Simulation summary

With DFT-r2SCAN, we obtain for monoclinic LaPdAl₁₁ (C2/m) an electronic DOS at the Fermi energy of 0.42 per eV per atom.